HSE run on Sr3CaGe2O8 [Amm2] finished: alloy formation enthalpy from the I4/mmm parent compounds Ca2GeO4 and Sr2GeO4 = 8.449 meV/atom
r²SCAN run on ordered Sr0.5Ca1.5GeO4 [Amm2] finished: alloy formation enthalpy from the I4/mmm parent compounds Ca2GeO4 and Sr2GeO4 = 9.898 meV/atom